According to DFT-PBEsol, HfN2Nb (space group No. 123) has a unit cell dimension a of 3.135 Å, a cell parameter along the c axis of 4.440 Å, a density of 11.39 g/cm^3 and a ⟨dNN⟩ of 2.217 Å.

According to DFT-r2SCAN, FeLa2O6Sc (space group No. 148) has a unit cell dimension a of 5.691 Å, a cell parameter along the c axis of 13.63 Å, a density of 6.186 g/cm^3, a ⟨dNN⟩ of 2.096 Å, a d_min(La–first shell) of 2.380 Å and a maximum first-shell bond length around lanthanum of 2.884 Å.

At the PET-MAD-S 1.6 (machine-learned potential) level, Ag2InSn (space group No. 123) (+2% biaxial strain parallel to (001)) shows an atomic volume of 21 Å3/atom.

At the PET-OMat-S (machine-learned potential) level, a 2D sheet of InTe shows a lowest zone-center optical phonon frequency (negative if imaginary) of 30.45 cm-1.

Measurements on O2Ti (I41/amd) find a band gap of 3.3 eV (anatase, approximate value). At the GW (G₀W₀@PBE) level, anatase O2Ti (space group No. 141) shows a theoretical bandgap energy of 3.5 eV.

At the DFT-r2SCAN level, Pb2GaNbO6 (space group Amm2) shows an atomic volume of 13 Å3/atom.

At the LAK level, CrN5Zr4 (space group No. 87) shows a density of states within about 0.2 eV of the Fermi energy of 0.308 states/eV per atom, a spin polarisation near the Fermi level of 14.37 % and a largest atomic spin magnetic moment of 3.029 μ_B.

At the DFT-PBEsol level, O8Si2TiZr (space group No. 25) shows an atomic volume of 11 Å3/atom.